DFT results

Within rev-vdW-DF2, an adlayer of atomic Cl on Ru/Si-terminated CsCl-type RuSi(110) (0.97 nm² cell) is found to have a Φ(θ = 1.0 nm⁻²) of 5.36 eV, an adsorbate Bader charge, averaged over the adlayer, at 1.0 adsorbates/nm² of -0.49 e, a Φ(θ = 3.1 nm⁻²) of 5.27 eV, an adsorbate Bader charge, averaged over the adlayer, at 3.1 adsorbates/nm² of -0.52 e, a Φ(θ = 4.1 nm⁻²) of 5.19 eV and an adsorbate Bader charge, averaged over the adlayer, at 4.1 adsorbates/nm² of -0.53 e.
free-standing graphene with a six-atom hole (one ring) whose 6 rim atoms each carry one H (in a periodic sheet of 72 atoms) was studied in r²SCAN+rVV10, where its work function equals 4.26 eV.
Within RPBE on rescaled r²SCAN geometries, a suspended (100)-oriented film, 0.85 nm in thickness, of cubic TiN (space group Fm-3m) (4-layer slab) (remark: this method missed its lab check on elements' work functions) is found to have a WF of 2.63 eV.
Mo adatoms on a Mo(110) slab (cell cross-section 1.12 nm^2) was studied in rev-vdW-DF2 (remark: lies above a mixture of thinner and denser layers in rev-vdW-DF2), where its Φ(θ = 3.6 nm⁻²) equals 4.12 eV, its adsorbate Bader charge, averaged over the adlayer, at 3.6 adsorbates/nm² equals -0.07 e, its Φ(θ = 5.3 nm⁻²) equals 4.09 eV, its adsorbate Bader charge, averaged over the adlayer, at 5.3 adsorbates/nm² equals -0.09 e, its Φ(θ = 7.1 nm⁻²) equals 4.36 eV and its adsorbate Bader charge, averaged over the adlayer, at 7.1 adsorbates/nm² equals -0.09 e.
BH on Ru(0001) (cell cross-section 1.02 nm^2) was studied in rev-vdW-DF2, where its Φ(θ = 21.6 nm⁻²) equals 4.85 eV, its adsorbate Bader charge, averaged over the adlayer, at 21.6 adsorbates/nm² equals 0.07 e, its Φ(θ = 23.6 nm⁻²) equals 4.47 eV and its adsorbate Bader charge, averaged over the adlayer, at 23.6 adsorbates/nm² equals 0.01 e.
I/Cu(110) with 11.2 I atoms nm⁻² adsorbed on the originally clean surface (0.72 nm^2 surface supercell) was studied in rev-vdW-DF2//r²SCAN+rVV10 (remark: a rebuilt layer, which a real surface needn't reach; r2SCAN+rVV10 missed its lab check on level shifts), where its work function (WF) equals 5.59 eV and its change in surface work function compared with the surface before modification equals 0.86 eV.
A suspended (100)-oriented film, 0.77 nm in thickness, of cubic Ir (space group Fm-3m) (4 layers of atoms, upper face decorated with ordered nitrogen adatoms at an areal density of 6.7 nm⁻²) was studied in r²SCAN (remark: this method missed its lab check on elements' work functions), where its average work function of the top and bottom surfaces equals 5.46 eV.
Within rev-vdW-DF2//r²SCAN+rVV10, O/Al(110) with 1.1 O atoms nm⁻² adsorbed on the originally clean surface (0.90 nm^2 surface supercell) (remark: r2SCAN+rVV10 missed its lab check on level shifts) is found to have a work function (WF) of 4.21 eV and a change in surface work function compared with the surface before modification of -0.05 eV.
Within r²SCAN+rVV10, epitaxial Co strained to the in-plane lattice of Pt(100) (1 atomic layer) is found to have a work function (WF) of 4.21 eV, a d_min(first layer–Pt_sub) of 2.56 Å, a q_Bader per atom (first layer) of 0.39 e, an abs(m_s) per atom in the topmost layer, Hirshfeld partitioning of 2.19 Bohr magnetons and a d-band center of the top layer relative to the Fermi level of -1.73 eV.
a cyclopentadienyl (Cp) adlayer on Hf/N-terminated HfN(100) (cell cross-section 1.03 nm^2) was studied in rev-vdW-DF2 (remark: the program warned about an electronic state), where its Φ(θ = 2.9 nm⁻²) equals 3.69 eV, its adsorbate Bader charge, averaged over the adlayer, at 2.9 adsorbates/nm² equals -0.64 e, its Φ(θ = 3.9 nm⁻²) equals 4.19 eV and its adsorbate Bader charge, averaged over the adlayer, at 3.9 adsorbates/nm² equals -0.62 e.
an atomic Cl adlayer on Si-terminated TiSi(210) (b < c < a) (cell cross-section 0.97 nm^2) was studied in rev-vdW-DF2, where its Φ(θ = 8.2 nm⁻²) equals 5.36 eV, its adsorbate Bader charge, averaged over the adlayer, at 8.2 adsorbates/nm² equals -0.62 e, its Φ(θ = 10.3 nm⁻²) equals 5.50 eV and its adsorbate Bader charge, averaged over the adlayer, at 10.3 adsorbates/nm² equals -0.60 e.
Within r²SCAN+rVV10, Cr adatom on a free-standing 1T-TiS2 monolayer with a nearest-neighbour S divacancy across the layer, one vacancy in the top and one in the bottom face (adsorption geometry, 46-atom sheet under periodic boundary conditions) is found to have an adatom-side work function of 5.21 eV.
N overlayer of adatoms on Al-terminated RuAl(100) (cell cross-section 1.07 nm^2) was studied in rev-vdW-DF2 (remark: lies above a mixture of thinner and denser layers in rev-vdW-DF2), where its Φ(θ = 3.7 nm⁻²) equals 4.06 eV, its adsorbate Bader charge, averaged over the adlayer, at 3.7 adsorbates/nm² equals -2.09 e, its Φ(θ = 5.6 nm⁻²) equals 4.08 eV, its adsorbate Bader charge, averaged over the adlayer, at 5.6 adsorbates/nm² equals -1.97 e, its Φ(θ = 7.4 nm⁻²) equals 4.27 eV and its adsorbate Bader charge, averaged over the adlayer, at 7.4 adsorbates/nm² equals -1.99 e.
Within r²SCAN+rVV10, pseudomorphic Ir/ML-MoS2, where ML denotes a single layer of MoS2 (1 atomic layer) is found to have a work function (WF) of 4.48 eV, a d_min(first layer–S_sub) of 2.12 Å, a q_Bader per atom (first layer) of -0.02 e, an abs(m_s) per atom in the topmost layer, Hirshfeld partitioning of 0.37 Bohr magnetons and a d-band center of the top layer relative to the Fermi level of -1.56 eV.
Within r²SCAN, a free-standing 3.03 nm thick (110) film of Al3Sc (space group Pm-3m) (21 atomic layers, both faces Al-terminated) (remark: this method missed its lab check on elements' work functions) is found to have a WF of 4.08 eV.
Within r²SCAN+rVV10, epitaxial Cu strained to the in-plane lattice of Pt(110) (2-ML overlayer) (remark: the slab's magnetism may be an artefact) is found to have a work function (WF) of 4.22 eV, a d_min(first layer–Pt_sub) of 2.67 Å, a q_Bader per atom (first layer) of 0.22 e, an abs(m_s) per atom in the topmost layer, Hirshfeld partitioning of 0.02 Bohr magnetons and a d-band center of the top layer relative to the Fermi level of -2.09 eV.
pseudomorphic Cu on Mo(110) (3 monolayers) was studied in r²SCAN+rVV10, where its work function (WF) equals 4.58 eV, its d_min(first layer–Mo_sub) equals 2.59 Å, its q_Bader per atom (first layer) equals -0.16 e, its abs(m_s) per atom in the topmost layer, Hirshfeld partitioning equals 0.00 Bohr magnetons and its d-band center of the top layer relative to the Fermi level equals -2.22 eV.
epitaxial Ir strained to the in-plane lattice of Cu(100) (2-ML overlayer) was studied in r²SCAN+rVV10, where its work function (WF) equals 6.08 eV, its d_min(first layer–Cu_sub) equals 2.67 Å, its q_Bader per atom (first layer) equals -0.11 e, its abs(m_s) per atom in the topmost layer, Hirshfeld partitioning equals 0.00 Bohr magnetons and its d-band center of the top layer relative to the Fermi level equals -2.51 eV.
a CN overlayer on the Al-terminated (110) face of γ-TiAl (cell cross-section 1.37 nm^2) was studied in rev-vdW-DF2 (remark: the surface itself rearranges; at best metastable in rev-vdW-DF2; lies above a mixture of thinner and denser layers in rev-vdW-DF2; may be far too high, as forms that rebuild the surface were set aside), where its Φ(θ = 10.2 nm⁻²) equals 5.05 eV, its adsorbate Bader charge, averaged over the adlayer, at 10.2 adsorbates/nm² equals -2.37 e, its Φ(θ = 13.9 nm⁻²) equals 6.17 eV and its adsorbate Bader charge, averaged over the adlayer, at 13.9 adsorbates/nm² equals -1.92 e.
Within r²SCAN+rVV10, an inhibitor layer of pyridine (bound by pyridine → C5H4N* + H*) on clean TiSi2(001) with the C54 structure (1.57 nm² surface unit cell, packing density 0.6 molecules/nm²) (remark: the slab has a lower form) is found to have a surface work function of 3.49 eV.
Within PBEsol on rescaled r²SCAN geometries, a suspended (111)-oriented film, 0.66 nm in thickness, of cubic Rh (space group Fm-3m) (3-layer slab) (remark: this method missed its lab check on elements' work functions) is found to have a WF of 5.19 eV.
one Nb atom on free-standing graphene with a single C vacancy (where it lands, in a periodic sheet of 71 atoms) was studied in r²SCAN+rVV10, where its adatom-side work function equals 3.49 eV.
an adlayer of CH3C on N-terminated ε-TaN(10-11) (1.12 nm² cell) was studied in rev-vdW-DF2 (remark: the surface itself rearranges; at best metastable in rev-vdW-DF2; a forced packing, past saturation), where its Φ(θ = 12.5 nm⁻²) equals 3.06 eV and its adsorbate Bader charge, averaged over the adlayer, at 12.5 adsorbates/nm² equals -0.26 e.
Within rev-vdW-DF2, an adlayer of TaCp on Si-terminated TaSi2(10-12) (cell cross-section 2.04 nm^2) is found to have a Φ(θ = 0.5 nm⁻²) of 4.45 eV, an adsorbate Bader charge, averaged over the adlayer, at 0.5 adsorbates/nm² of 0.74 e, a Φ(θ = 1.0 nm⁻²) of 4.08 eV, an adsorbate Bader charge, averaged over the adlayer, at 1.0 adsorbates/nm² of 0.71 e, a Φ(θ = 1.5 nm⁻²) of 3.97 eV and an adsorbate Bader charge, averaged over the adlayer, at 1.5 adsorbates/nm² of 0.64 e.
an adlayer of CH3 on Al/Ni-terminated NiAl(110) (0.94 nm² cell) was studied in rev-vdW-DF2 (remark: a forced packing, past saturation), where its Φ(θ = 11.7 nm⁻²) equals 4.25 eV and its adsorbate Bader charge, averaged over the adlayer, at 11.7 adsorbates/nm² equals -0.60 e.
an adlayer of Cp on Si-terminated tetragonal MoSi2(112) (1.24 nm² cell) was studied in rev-vdW-DF2 (remark: the surface itself rearranges; a forced packing, past saturation), where its Φ(θ = 5.6 nm⁻²) equals 4.31 eV and its adsorbate Bader charge, averaged over the adlayer, at 5.6 adsorbates/nm² equals -0.72 e.
Within rev-vdW-DF2, an adlayer of WCp on Si-terminated tetragonal WSi2(112) (cell cross-section 1.66 nm^2) (remark: the surface itself rearranges; at best metastable in rev-vdW-DF2; a forced packing, past saturation) is found to have a Φ(θ = 5.4 nm⁻²) of 3.30 eV and an adsorbate Bader charge, averaged over the adlayer, at 5.4 adsorbates/nm² of -0.07 e.
Within rev-vdW-DF2, an adlayer of atomic Al on Al-terminated Ni2Al3(10-11) (1.21 nm² cell) (remark: the program warned about an electronic state) is found to have a Φ(θ = 12.4 nm⁻²) of 4.50 eV and an adsorbate Bader charge, averaged over the adlayer, at 12.4 adsorbates/nm² of 0.02 e.
Within RPBE//r²SCAN+rVV10, S/Ni(111) with 19.2 S atoms nm⁻² adsorbed on the originally clean surface (0.62 nm^2 surface supercell) (remark: a rebuilt layer, which a real surface needn't reach; its electronic state is in doubt; r2SCAN+rVV10 missed its lab check on level shifts) is found to have a work function (WF) of 5.24 eV and a change in surface work function compared with the surface before modification of 0.32 eV.
Within rev-vdW-DF2//r²SCAN+rVV10, RuO2(110) from a bare start, with 0.9 O per nm² substituted, each by 2 Cl (1.18 nm^2 surface supercell) is found to have a work function (WF) of 6.16 eV and a change in surface work function compared with the surface before modification of 0.39 eV.
H/RhAl(110) adlayer system with atomic H on the mixed Al/Rh termination (cell cross-section 1.01 nm^2) was studied in rev-vdW-DF2, where its Φ(θ = 7.9 nm⁻²) equals 4.93 eV, its adsorbate Bader charge, averaged over the adlayer, at 7.9 adsorbates/nm² equals -0.35 e, its Φ(θ = 11.9 nm⁻²) equals 4.74 eV, its adsorbate Bader charge, averaged over the adlayer, at 11.9 adsorbates/nm² equals -0.31 e, its Φ(θ = 13.8 nm⁻²) equals 4.54 eV and its adsorbate Bader charge, averaged over the adlayer, at 13.8 adsorbates/nm² equals -0.31 e.
Within rev-vdW-DF2, an adlayer of EtCp on Si-terminated CoSi2(111) (cell cross-section 1.49 nm^2) is found to have a Φ(θ = 2.7 nm⁻²) of 3.59 eV, an adsorbate Bader charge, averaged over the adlayer, at 2.7 adsorbates/nm² of -0.80 e, a Φ(θ = 4.0 nm⁻²) of 4.29 eV, an adsorbate Bader charge, averaged over the adlayer, at 4.0 adsorbates/nm² of -0.59 e, a Φ(θ = 4.7 nm⁻²) of 4.05 eV and an adsorbate Bader charge, averaged over the adlayer, at 4.7 adsorbates/nm² of -0.59 e.